The (111) face of Ni₆In₂N (space group Fm-3m, no. 225) (4.3 Å film) was studied in r²SCAN+rVV10, where its computed band gap equals 0.00 eV. Neutral interstitial Rh in Sr₂RhPt₃Si₄ (space group P-4m2, no. 115) (30-atom cell, from the pure elements) was studied in HSE06 hybrid DFT (remark: doubtful: it includes the strain energy of another functional's geometry), where its formation energy equals 1.49 eV. N substituting for O (site 1 of 3) in SiO2 (space group I41/amd) (6.25% N) was studied in DD-PBE0 (remark: doubtful), where its computed widest gap near the Fermi level equals 6.953 eV. As measured, undoped SiO2 (quartz, P3121) has a band gap of 9.0 eV (approximate). Within optB88-vdW, a (100) film of Co3PtPd2 (about 11 Å thick (on the ordered crystal's own axes)) is found to have a density of states within about 0.2 eV of the Fermi level of 1.166 states/eV per atom, a spin polarisation near the Fermi level of -72.00 % and a largest spin moment on one atom of 1.960 μB. VRh (space group P4/mmm) was studied in DFT (PBEsol), where its density of states within about 0.2 eV of the Fermi level equals 1.064 states/eV per atom and its mean Fermi velocity equals 4.492 10⁵ m/s. Within HSE06 hybrid DFT, a Ga substitutional on Pb in Pb₂Ti₃O₈ (space group P-1, no. 2) (1 in 4) is found to have a computed widest gap near the Fermi level of 1.934 eV, a computed gap between filled and empty levels of 1.515 eV, a net spin moment of the cell of 1 μB and a largest spin moment on one atom of 0.651 μB. The (110) face of CoNiCuAl₃ (space group P4mm, no. 99) (8.1 Å film) was studied in DFT-LDA (remark: doubtful), where its work function equals 4.95 eV. Within PBEsol+D3(BJ), Sn substituting for Bi in BaAgBiSe3 (space group P21/m) (1 in 4) (remark: doubtful: the moment doesn't fit the electron count, so bands are partly filled on this k-mesh) is found to have a computed widest gap near the Fermi level of 0.461 eV and a computed gap between filled and empty levels of 0.000 eV.